First-principles data

LiMn2I6 (space group P-31m) by DFT-HSE06 => highest Mn on-site moment magnitude within atom-centered spheres 4.52 Bohr magnetons